DFT results

| Formula | Space group | System | Method | Remark | Result |
|---|---|---|---|---|---|
| In<sub>2</sub>CuAu<sub>3</sub>Sn<sub>3</sub> | P3m1 | (11-20)-oriented surface, 4.6 Å film | r2SCAN | - | avg. NN distance r<sub>NN</sub> 2.707 angstrom; film thickness t from the outermost nuclear positions 3.016 angstrom; closest atom–atom distance 2.570 angstrom |
| Sc<sub>4</sub>AuSe<sub>3</sub> | P2/c | (110)-oriented surface, 9.8 Å film | r2SCAN | - | avg. NN distance r<sub>NN</sub> 2.630 angstrom; film thickness t from the outermost nuclear positions 9.048 angstrom; closest atom–atom distance 2.533 angstrom |
| TiTa<sub>5</sub> | P2<sub>1</sub>/m | (010)-oriented surface, 9.2 Å film | r2SCAN | - | avg. NN distance r<sub>NN</sub> 2.746 angstrom; film thickness t from the outermost nuclear positions 6.799 angstrom; closest atom–atom distance 2.733 angstrom |
| TiCuAl | P-6m2 | (11-20) surface, 6.3 Å film | r2SCAN | - | avg. NN distance r<sub>NN</sub> 2.526 angstrom; film thickness t from the outermost nuclear positions 4.436 angstrom; closest atom–atom distance 2.371 angstrom |
| BeCdO<sub>2</sub> | I-42d | (110)-oriented surface, 9.8 Å film | HSE06 | - | avg. NN distance r<sub>NN</sub> 1.742 angstrom; film thickness t from the outermost nuclear positions 8.646 angstrom; closest atom–atom distance 1.529 angstrom |
| B<sub>2</sub>PSb | R3m | (11-20)-oriented surface, 6.9 Å film | r2SCAN | - | avg. NN distance r<sub>NN</sub> 2.033 angstrom; film thickness t from the outermost nuclear positions 6.172 angstrom; closest atom–atom distance 1.895 angstrom |
| U<sub>2</sub>Ni<sub>2</sub>In | P4/mbm | (100)-oriented surface, 3.7 Å film | PBEsol | - | avg. NN distance r<sub>NN</sub> 2.545 angstrom; film thickness t from the outermost nuclear positions 2.035 angstrom; closest atom–atom distance 2.530 angstrom |
| Mg2Cd2S3Se | Cm | (010) surface, 6.2 Å film | HSE06 | - | avg. NN distance r<sub>NN</sub> 2.445 angstrom; film thickness t from the outermost nuclear positions 4.668 angstrom; closest atom–atom distance 2.360 angstrom |
| Nb<sub>2</sub>Ru | I4/mmm | (001)-oriented surface, 4.8 Å film | r2SCAN | - | avg. NN distance r<sub>NN</sub> 2.626 angstrom; film thickness t from the outermost nuclear positions 2.658 angstrom; closest atom–atom distance 2.626 angstrom |
| W<sub>4</sub>Mn | I4/m | (100)-oriented surface, 3.4 Å film | r2SCAN | - | avg. NN distance r<sub>NN</sub> 2.470 angstrom; film thickness t from the outermost nuclear positions 2.131 angstrom; closest atom–atom distance 2.421 angstrom |
| Ga4Se3S | Cm | sheet, 2 layers | r²SCAN+D3(BJ) | - | avg. NN distance r<sub>NN</sub> 2.406 angstrom; thickness between the outermost atoms 12.79 angstrom; mean interlayer spacing ⟨d⟩ 7.996 angstrom |
| HgP2 | P43212 | (100) surface, 7.9 Å film | PBEsol | - | avg. NN distance r<sub>NN</sub> 2.270 angstrom; film thickness t from the outermost nuclear positions 8.084 angstrom; closest atom–atom distance 2.141 angstrom |
| A15 Fe | - | (001)-oriented surface, 5.0 Å film | r2SCAN | - | avg. NN distance r<sub>NN</sub> 2.329 angstrom; film thickness t from the outermost nuclear positions 4.593 angstrom; closest atom–atom distance 2.265 angstrom |
| ScPdGa | P-6m2 | (11-20)-oriented surface, 8.7 Å film | r2SCAN | - | avg. NN distance r<sub>NN</sub> 2.607 angstrom; film thickness t from the outermost nuclear positions 6.920 angstrom; closest atom–atom distance 2.471 angstrom |
| BaBi2O6 | P-31m | (10-11) surface, 11.1 Å film | HSE06 | - | avg. NN distance r<sub>NN</sub> 2.129 angstrom; film thickness t from the outermost nuclear positions 9.702 angstrom; closest atom–atom distance 1.952 angstrom |
| FePSe | P2<sub>1</sub>/c | (001)-oriented surface, 5.3 Å film | r2SCAN | - | avg. NN distance r<sub>NN</sub> 2.186 angstrom; film thickness t from the outermost nuclear positions 3.642 angstrom; closest atom–atom distance 2.108 angstrom |
| BiSb<sub>2</sub>GaTe<sub>6</sub> | Cm | isolated sheet, 2 layers | HSE06+D3 | - | avg. NN distance r<sub>NN</sub> 2.819 angstrom; thickness between the outermost atoms 18.51 angstrom; mean interlayer spacing ⟨d⟩ 10.66 angstrom |
| NaCdPS4 | I-4 | (100) surface, 12.8 Å film | PBEsol | - | avg. NN distance r<sub>NN</sub> 2.210 angstrom; film thickness t from the outermost nuclear positions 11.58 angstrom; closest atom–atom distance 1.970 angstrom |
| HfTa<sub>2</sub>N | P4/nmm | (100)-oriented surface, 6.5 Å film | r2SCAN | - | avg. NN distance r<sub>NN</sub> 2.287 angstrom; film thickness t from the outermost nuclear positions 4.990 angstrom; closest atom–atom distance 1.980 angstrom |
| Au<sub>4</sub>In<sub>2</sub>Sb | R-3m | (10-11)-oriented surface, 9.3 Å film | r2SCAN | - | avg. NN distance r<sub>NN</sub> 2.784 angstrom; film thickness t from the outermost nuclear positions 7.923 angstrom; closest atom–atom distance 2.730 angstrom |
| V<sub>3</sub>W | Fm-3m | (110)-oriented surface, 4.3 Å film | r2SCAN | - | avg. NN distance r<sub>NN</sub> 2.435 angstrom; film thickness t from the outermost nuclear positions 1.952 angstrom; closest atom–atom distance 2.427 angstrom |
| wolframite-type NiMoO<sub>4</sub> | - | (001)-oriented surface, 9.7 Å film | PBEsol | not the ground state | avg. NN distance r<sub>NN</sub> 1.834 angstrom; film thickness t from the outermost nuclear positions 9.094 angstrom; closest atom–atom distance 1.757 angstrom |
| PdAgO2 | C2/m | (100) surface, 17.2 Å film | r2SCAN | - | avg. NN distance r<sub>NN</sub> 2.052 angstrom; film thickness t from the outermost nuclear positions 15.96 angstrom; closest atom–atom distance 1.985 angstrom |
| TaRu2Ge | I4/mmm | (100) surface, 8.3 Å film | r2SCAN | - | avg. NN distance r<sub>NN</sub> 2.613 angstrom; film thickness t from the outermost nuclear positions 6.562 angstrom; closest atom–atom distance 2.579 angstrom |